First-principles data

[Ag(C<sub>3</sub>H<sub>4</sub>N<sub>2</sub>)(OH)] in aqueous solution, linear, singlet, ligand bound by 1 ring N, protonated at ring N; ligand, in any protonation state: pyrazole; B3LYP-D4/C-PCM with no outer waters; distance from the Ag center to the ligand's coordinated ring nitrogen: 2.099 Å; Ag–O<sub>OH</sub> distance: 2.067 Å
SiH<sub>4</sub> adsorbate on Mo<sub>3</sub>Si(110), Si-terminated; rev-vdW-DF2 (remark: this method missed its lab check); E<sub>ads</sub> (negative if bound): -1.39 eV
interstitial H near the interface of orthorhombic Hf0.5Zr0.5O2(100) on amorphous SiO2, 2.7 Å into the amorphous SiO2 from interface 2, bonded to 1 O at charge +1, bonded to 1 Si + 1 Zr at charge -1; DFT-r2SCAN (remark: one site in one model; its depth differs with its charge; the same calculation in HSE06 missed its lab check); U_eff = E(q+1) + E(q−1) − 2E(q) at q = 0: -4.12 eV
non-crystalline InGaZnO<sub>4</sub> formed by cooling at 270 kelvin per picosecond, Zn atom (bonded to 4 O; 3.91 Å from the defect) at an O vacancy (charge +2; the missing O was bonded to 1 In and 2 Ga; nearest metals Ga at 1.6 Å, Ga at 2.1 Å, In at 2.3 Å, In at 3.3 Å and Zn at 3.6 Å); HSE06 on r²SCAN geometries (remark: such values missed their lab check; a learned potential made the glass; includes a lasting rearrangement of the glass; the sign means little, as η is near 1); ⁶⁷Zn quadrupolar coupling constant C_Q: 33.7 MHz
the gas-phase dissociative electron attachment e⁻ + CF2Br2 → CF2Br + Br⁻; B2GP-PLYP-D3(BJ)//ωB97X-D3(BJ) (remark: not checked against measurements); thermochemical threshold E<sub>th</sub>(0 K): -0.59 eV
amorphous Ga-Zn mixed oxide with a molar Ga-to-Zn ratio of 1:1, O atom (bonded to 2 Ga and 1 Zn; 3.15 Å from the defect) at an O vacancy holding one H (charge +1; as H on metal; the missing O was bonded to 2 Ga and 2 Zn; nearest metals Ga at 1.8 Å, Zn at 2.0 Å, Ga at 2.5 Å, Zn at 2.7 Å and Zn at 2.9 Å); HSE06 on r²SCAN geometries (remark: such values missed their lab check; a learned potential made the glass); C_Q(¹⁷O): 5.49 MHz
a-Al<sub>2</sub>Y, generated by melt quenching; DFT-PBEsol (remark: a learned potential made the glass); N(E<sub>F</sub>): 0.59 states/(eV atom); energy above the Fd-3m crystal: 0.242 eV/atom
clean (100) face of TiN versus amorphous Si<sub>3</sub>N<sub>4</sub> carrying 4.3 NH<sub>2</sub> and 4.3 NH groups per square nanometer, initial uptake of TiCl4 after the inhibitor acetic acid (100 Pa; a full layer wherever it stays), precursor partial pressure 10 Pa; transition-state theory on rev-vdW-DF2//r²SCAN+rVV10 (no better than guessing on published processes) (remark: this method missed its lab check on sticking probabilities; first steps on ideal surfaces, not a film's selectivity; one patch of a glass that a learned potential made; the limits are for a further step that takes 1 s or no time; the slab has a lower form; this approach missed its lab check on selectivity; uptake on TiN(100) is rough); lower bound on log₁₀(r_TiN(100)/r_Si<sub>3</sub>N<sub>4</sub>) at 150 °C: -7.9; lower bound on log₁₀(r_TiN(100)/r_Si<sub>3</sub>N<sub>4</sub>) at 250 °C: -9.0; lower bound on log₁₀(r_TiN(100)/r_Si<sub>3</sub>N<sub>4</sub>) at 350 °C: -9.7; upper limit of the common logarithm of the ratio of the uptake rate on the (100) surface of TiN to that on Si<sub>3</sub>N<sub>4</sub> at 150 °C: 3.1; upper limit of the common logarithm of the ratio of the uptake rate on the (100) surface of TiN to that on Si<sub>3</sub>N<sub>4</sub> at 250 °C: 2.4; upper limit of the common logarithm of the ratio of the uptake rate on the (100) surface of TiN to that on Si<sub>3</sub>N<sub>4</sub> at 350 °C: 1.9
hydroxylated β-Ga<sub>2</sub>O<sub>3</sub> substrate, (010) face, OH site density 5.8 nm^-2 (terminal) and 5.8 nm^-2 (bridging), reaction OH* + EtSH → SEt* + H2O (surface group's replacement), surface supercell of 1.37 nm²; r²SCAN+rVV10; Ga-S internuclear distance across the new bond in the optimized product structure: 2.29 Å
oxygen vacancy in amorphous In–Ga–Zn–O (In:Ga:Zn = 1:4:1), model 6 (174 atoms/cell); HSE06 + transition-state theory with r²SCAN prefactors (remark: a learned potential made the glass; not checked against measurements; the highest saddle's energy is only estimated); lg(D / cm² s⁻¹) at 100 °C for q = +2: -23.7; lg(D / cm² s⁻¹) at 200 °C for q = +2: -19.0; lg(D / cm² s⁻¹) at 300 °C for q = +2: -15.9; lg(D / cm² s⁻¹) at 400 °C for q = +2: -13.8
isolated neutral C–Ta atom pair, lowest state found, E(AB) − E(A) − E(B); scalar-relativistic Hartree-Fock (remark: not checked against measurements); interaction potential at an internuclear distance of 0.5 Å: 668.7 eV; interaction potential at an internuclear distance of 0.6 Å: 372.8 eV; interaction potential at an internuclear distance of 0.7 Å: 213.9 eV
the reaction Ru(cyclo[CCHCHCHCH])* → Ru* + cyclo[CCHCHCHCH]* on Ru/Si-terminated CsCl-type RuSi(110); rev-vdW-DF2 (remark: this method puts whole depositions too far uphill); reaction energy at infinite separation of the adsorbed species: 1.29 eV
O adsorbed on Al-terminated NiAl(111) (CsCl structure, one adatom per cell), surface cell area 128 Å²; DFT-r2SCAN; d(Al–O), mean over bonds between added atoms and substrate: 1.84 Å; d(Ni–O), mean over bonds between added atoms and substrate: 1.97 Å
amorphous In<sub>2</sub>O<sub>3</sub>, O atom (bonded to 4 In at 2.15 to 2.55 Å), quenched structure 2, no defects; DFT-r2SCAN (remark: such values missed their lab check; a learned potential made the glass); C_Q(¹⁷O): 2.70 MHz; quadrupole asymmetry parameter η: 0.49
the reaction Mo(CH2CHCH2)Cp(CO)2* → Mo(CH2CHCH2)Cp(CO)* + CO* on Mo(110) precovered with 4.6 O per nm², 1.75 nm² cell; rev-vdW-DF2; transition-state Mo–C bond length for the bond being broken: 2.76 Å; magnitude of the imaginary vibrational wavenumber at the saddle point, slab kept rigid: 48 cm-1; net Bader charge on the adsorbate in the activated complex: -2.57 e; ZPE correction to the forward barrier: -0.03 eV
gallium monoarsenide (GaAs), boron dopant on an arsenic site (B<sub>As</sub>), charge 0, C3v symmetry, local vibrational mode: the highest of 2, 2-fold degenerate; DFT-r2SCAN; mode kinetic energy fraction on the defect B: 0.92; fraction of the mode's kinetic energy on a Ga atom 2.08 Å from the defect's B atom (largest fraction among 3 such atoms): 0.03; kinetic energy fraction of the mode localized on the 2nd largest contributor of the 3 Ga neighbors at 2.08 Å from the defect B: 0.03; fraction of the mode's kinetic energy on a Ga atom 2.08 Å from the defect's B atom (3rd largest fraction among 3 such atoms): 0.03
NH<sub>2</sub>/NH-terminated amorphous Si<sub>3</sub>N<sub>4</sub> (4.3 NH<sub>2</sub>/nm², 4.3 NH/nm²), reaction N-H* + CoCp2 → N-Co(C5H5)* + CpH (CoCp2 = bis(cyclopentadienyl)cobalt), supercell area 1.16 nm², p<sub>gas</sub> = 10 Pa; transition-state theory on r²SCAN+rVV10 (remark: this method missed its lab check on sticking probabilities; a lower path may exist; a spin crossing wasn't calculated; its edge-sharing tetrahedra may be unusually reactive; one patch of a glass that a learned potential made; the slab has a lower form); activation energy for reaction out of the adsorbed state from the Arrhenius equation at 250 °C: 1.33 eV; log10 A (s⁻¹), reaction from the adsorbed state, 250 °C: 11.4; log10[k(250 °C)/s⁻¹] for the adsorbed precursor state reacting: -1.3; log10 k<sub>r</sub> (reverse reaction, k<sub>r</sub> in s⁻¹) at 250 °C: 5.9; decadic logarithm of the reaction probability per incident molecule at 250 °C: -12.4
wurtzite AlN with Ca on 4.17% of the cation sites and Zr on 4.17% of the cation sites, stress-free, one quasi-random Al44Ca2Zr2N48 cell; r²SCAN+rVV10; c-axis longitudinal speed of sound under open-circuit conditions: 10.29 km s⁻¹
bare monoclinic ZrO2(-111), reaction Hf(NEtMe)4 → Hf(NEtMe)3* + NEtMe* (dissociative adsorption), 1.33 nm² cell; ωB97M-V//r²SCAN+rVV10 (remark: r2SCAN+rVV10 missed its lab check on barriers; a lower path may exist; crowded by its periodic images); TS energy vs. separated reactants: -2.89 eV; reverse barrier: 0.34 eV
amorphous 4:1:1 indium-gallium-zinc oxide, O atom (bonded to 4 In; 3.63 Å from the defect) at interstitial H (charge -1; as a hydroxyl; nearest metals In at 2.5 Å, Zn at 2.6 Å, In at 2.7 Å, In at 2.7 Å and In at 3.0 Å); DFT-r2SCAN (remark: such values missed their lab check; a learned potential made the glass; it may ionize in a larger cell; metals trap two of the electrons, and in HSE06 such forms are almost never as stable as charge +1; the sign means little, as η is near 1); C_Q(¹⁷O): 2.28 MHz; quadrupole asymmetry parameter η: 0.97
pristine TiN(100), reaction Ru(chd)(CO)3 → C9H7O3Ru* + H* (by C-H scission, on the surface's metal atoms; Ru(chd)(CO)3 = tricarbonyl(1,3-cyclohexadiene)ruthenium) at a full inhibitor layer of bis(dimethylamino)dimethylsilane (bound by SiMe2(NMe2)2 → SiC4H12N* + C2H6N*; 1.1 per nm²), less one molecule per cell,, supercell area 1.78 nm², p<sub>gas</sub> = 10 Pa; transition-state theory on rev-vdW-DF2//r²SCAN+rVV10 (remark: not checked against measurements; assumes that the H is carried off; no saddle was found; other bonds change too; the products lie above the transition state; with estimated vibrations); lg(r<sub>net</sub> / s⁻¹) per site, competing pathways excluded, T = 150 °C: -0.4; lg(r<sub>net</sub> / s⁻¹) per site, competing pathways excluded, T = 250 °C: -0.5; lg(r<sub>net</sub> / s⁻¹) per site, competing pathways excluded, T = 350 °C: -0.6
Rh(111)-mediated conversion of the BOC(CH<sub>3</sub>)(CHC(CH<sub>3</sub>)(O)) adsorbate to acetylacetonate and B adspecies, acac: acetylacetonate; r²SCAN+rVV10//rev-vdW-DF2 (remark: not checked against measurements; the slab's lower magnetic state isn't used); reaction energy at infinite separation of the adsorbed species: 0.94 eV
V_O defect in the interface region of a-HfO<sub>2</sub> on a-In<sub>3</sub>GaZn<sub>2</sub>O<sub>8</sub>, at a depth of 5.1 Å in amorphous HfO<sub>2</sub> from interface 1; TASK (remark: one site in one model; shallow levels aren't counted; the defect moves or rebonds away from this site; a lower structure may be missing); q for E<sub>VBM</sub> ≤ E<sub>F</sub> ≤ E<sub>CBM</sub> in a-In<sub>3</sub>GaZn<sub>2</sub>O<sub>8</sub>: 2 e
gaseous Ge(NMe2)3⁺, cation of: tris(dimethylamido)germanium; ωB97M-V//ωB97X-D3(BJ); ground-state spin multiplicity (2S + 1): 1
KAu4Sn6 (Fddd), r2SCAN structure, axes a < b < c; DFT-HSE06; (ρ₀λ)_a, constant mean free path: 22.2 ×10⁻¹⁶ Ω m²; ρ₀λ product along b (constant mean free path approximation): 18.5 ×10⁻¹⁶ Ω m²; ρ₀λ product along c (constant mean free path approximation): 61.3 ×10⁻¹⁶ Ω m²; ρλ (constant λ, from direction-averaged σ): 26.0 ×10⁻¹⁶ Ω m²
ZrO<sub>2</sub> (polar orthorhombic Pca2₁) doped with Fe on 6.25% of the cation sublattice and charge-balanced by vacancies on 1.56% of O sites, σ = 0, single SQS configuration, Zr<sub>30</sub>Fe<sub>2</sub>O<sub>63</sub>; DFT-HSE06; ε<sub>r</sub>^S (static, mean): 26.1; static dielectric tensor component ε<sub>11</sub> at fixed strain, with 1 along the long axis a: 21.4; ε<sub>22</sub>^S (static): 27.0; ε<sub>33</sub>^S (static, polar axis c): 29.9
SiClF<sub>2</sub>(a) → SiF<sub>2</sub>(a) + Cl(a) on the Si-terminated (111) face of CoSi<sub>2</sub>; rev-vdW-DF2; transition-state Si–Cl bond length for the bond being broken: 3.02 Å; magnitude of the imaginary vibrational wavenumber at the saddle point, slab kept rigid: 27 cm-1; net Bader charge on the adsorbate in the activated complex: -0.53 e; ZPE correction to the forward barrier: -0.02 eV
polar α-In<sub>2</sub>Se<sub>3</sub>-type monolayer Al<sub>2</sub>Se<sub>3</sub> covered with a monolayer of WS<sub>2</sub>, (2×2)/(√3×√3)R30° supercell, polar layer strained to match, polarization pointing away from WS<sub>2</sub> on its octahedral side; r²SCAN+rVV10 (remark: not checked against measurements); E<sub>b</sub>: 15.57 meV Å⁻²; vertical distance between the nearest atomic planes of adjacent layers: 3.490 Å; voltage of the top-side vacuum with respect to the bottom-side vacuum: -2.054 V; net electron transfer from the polar layer into WS<sub>2</sub>: 1.36 ×10¹² cm⁻²
monoclinic hafnium dioxide (P2<sub>1</sub>/c, No. 14), chromium dopant on a hafnium site (Cr<sub>Hf</sub>); DD-RSH-CAM (remark: this method missed its lab check on levels); PL FWHM (300 K, hole capture, initial charge -2): 0.92 eV
m-Hf<sub>0.5</sub>Zr<sub>0.5</sub>O<sub>2</sub> (011) slab in vacuum (P21/c, 8 cation layers), Hf/Zr in alternate layers, double-sided adsorption, 4 H<sub>2</sub>O per side, cell area 38 Å²; one-shot HSE06 on r²SCAN+rVV10 orbitals and geometries (remark: the same calculation in r2SCAN+rVV10 missed its lab check); specific surface energy (mean of both faces, relative to the crystal and free H2O at 0 K): -0.38 J/m²; ΔE<sub>ads</sub> per H<sub>2</sub>O vs. the bare slab (exothermic if negative): -1.133 eV
the gas-phase reaction SnH3(NH2) → SnH2 + NH3; r²SCAN-D4//PBE0-D3(BJ) (remark: not checked against measurements); one-step activation enthalpy at 298 K: 185.2 kJ/mol
Ru(cyclo[CH2CHCHCHCHCH])(CO)3 adsorbed on Ru(10-11); optB88-vdW//rev-vdW-DF2 (remark: the same calculation in rev-vdW-DF2 missed its lab check; some starts fell apart, so it may be short-lived); energy of formation from Ru(s), CH<sub>4</sub>(g), H<sub>2</sub>O(g) and H<sub>2</sub>(g): 7.67 eV